First-principles data

Formula	Symmetry	Theory	Spin splitting between the valence band edges [eV]	Spin splitting between the conduction band edges [eV]
Eu₂Ti₂O₇ pyrochlore	-	r2SCAN	0.53	2.43
Ba2V3HP6O22	P-1	r²SCAN+U	1.85	1.28
ZnVO(SeO₃)₂	P2₁/c	r²SCAN+U	0.10	0.22
Ce₂Br₅Cl	Pm	r²SCAN+U	0.63	0.89
Na2TlCrBr6	R3	r²SCAN+U+rVV10	0.03	1.51
Rb2Ni3F8	C2/m	r²SCAN+U	0.01	0.21
Mg₂GaCrN₄	Pmn2₁	r2SCAN	1.54	0.91
CsHg₂MnBr₈	P1̄	r²SCAN+U+rVV10	0.21	1.85
Rb₂Pt₃USe₆	Fmmm	r²SCAN+rVV10	0.42	0.49
Ac₂MgMnS₆	P2₁/c	r2SCAN	0.07	1.03
La₃MoO₇	Pmn2₁	r²SCAN+U	1.56	0.43
Rb₂AcUS₄	P2/m	r²SCAN+rVV10	2.73	0.25
Pa(HPO₃)₂	P3̄m1	r²SCAN+rVV10	3.70	0.32
Na₂InPuI₆	R3	r²SCAN+U	0.09	1.75
KNaCuF₆	P312	r2SCAN	0.62	0.55
SrCeEuNbO₆	P1̄	r²SCAN+U	3.54	0.02
C38H30CuN4O4	P-1	r²SCAN+rVV10	0.21	0.37
Tl2Cr2TeSe6	C2/m	r²SCAN+rVV10	0.45	0.30
C₂₀H₂₀MnN₂O₈	P1̄	r²SCAN+rVV10	1.05	0.05
C9H16ClCuNO8	P-1	r²SCAN+rVV10	0.17	0.74
TlPuV₂O₈	C2/m	r²SCAN+U	0.33	0.60
LiAgPuBr₆	P3̄1c	r²SCAN+U	0.07	1.36